{"compound": "reaction TaH3(cyclo[CCHCHCHCH])(Cp)* → TaH3(Cp)* + cyclo[CCHCHCHCH]* on N-terminated ε-TaN(10-11)", "method": "harmonic transition-state theory on optB88-vdW//rev-vdW-DF2", "remark": "the same calculation in rev-vdW-DF2 missed its lab check on barriers; the saddle has no imaginary mode on a rigid slab; the barrier may be too low, as DFT didn't follow the whole path", "common logarithm of the rate constant of the back reaction in s⁻¹ per site, at 300 °C and unit coverages": 0.8}
{"compound": "BH3 adsorbed on Mo(321) precovered with 7.2 Cl per nm²", "system": "1.11 nm² cell", "method": "r2SCAN+rVV10//rev-vdW-DF2", "remark": "the same calculation in rev-vdW-DF2 missed its lab check on clean surfaces; the layer rearranges into a higher form than its reference, and a lower one may exist", "adsorption energy ΔE_ads (exothermic negative) [eV]": -2.61, "adsorption energy relative to that on the clean surface (positive = destabilized) [eV]": 0.51}
{"compound": "polar Pca2₁ phase of Hf0.5Zr0.5O2 with 3.12 cat.% Si and 3.12 cat.% Ce", "system": "0 GPa, one Hf15Zr15SiCeO64 quasirandom supercell, spatially uniform +P to −P switching, cross-plane oxygen motion through Pbcm", "method": "HSE06 on r2SCAN+rVV10 geometries", "remark": "not checked against measurements", "polarisation switching barrier [meV per formula unit]": 189.7}
{"compound": "polar orthorhombic (Pca21) HfO2 with Mg on 6.25% of the cation sites and compensating vacancies on 3.12% of the O sites", "system": "(001) film at -2% biaxial strain, one quasi-random Hf30Mg2O62 cell, uniform polarization reversal with the polar and spacer layers swapping roles", "method": "r2SCAN+rVV10", "V‡ per cation site [Å^3]": 32.09, "theoretical energy gap (at the transition state) [eV]": 4.5}
{"compound": "the reaction H2O* → OH* + H* on Ir(211) precovered with 1.6 hfac per nm²", "system": "1.82 nm² cell, hfac: hexafluoroacetylacetonate", "method": "r2SCAN+rVV10//rev-vdW-DF2", "remark": "the same calculation in rev-vdW-DF2 missed its lab check on clean surfaces' barriers; any barrier to entering the layer is left out", "transition-state energy relative to the gas-phase reactant [eV]": -0.30}
{"compound": "(0001) surface of β-Si3N4 bearing 6.0 NH2 and 6.0 NH per square nanometer", "system": "band of the antisymmetric N-H stretch of NH2 bonded to Si (one mode per cell) at the reacting site before the step N-HfCl3* + N2H4 → N-HfCl2(NHNH2)* + HCl (earlier: HfCl4 binds at N-H and loses Cl as HCl), 1.5 nm² per periodic cell", "method": "rev-vdW-DF2", "remark": "not checked against measurements", "IIR per cell (E ⊥ surface) [km/mol]": 1.4}
{"compound": "wet-chemical scission of the gallium silicate model compound Ga(OH)2(H2O)–OSi(OH)3 at its Ga–O linkage by HF combined with H3O⁺ in aqueous medium", "system": "3 additional explicit water molecules, 1 M preassociated etchant, incoming ligand binds to the metal first", "method": "PBE0-D3(BJ)/SMD//B3LYP-D4", "remark": "this method missed its lab check; includes the metal's uptake of water; the metal may hold too few waters; forms with a further bridge, which can be much lower, were left out", "G_rel of the product complex (25 °C, reference: infinitely separated reactants) [kJ/mol]": -30.0}
{"compound": "4H-silicon carbide", "space_group": "P63mc", "system": "complex formed by a chlorine dopant on a carbon site and a gallium dopant on a silicon site, 4H polytype, charge -1, spin 1/2, on the hexagonal site of C and the hexagonal site of Si, about C1 symmetry, nucleus: Si with 4 C at 1.88 to 1.89 Å and 1 Si at 2.64 Å, 2.64 Å from the atom with the most spin", "method": "HSE", "remark": "the isotropic part lacks core polarization", "²⁹Si isotropic hyperfine coupling constant [MHz]": -31.8, "axial spin-dipolar term b of the ²⁹Si A-tensor (A∥ = a_iso + 2b) [MHz]": -1.16}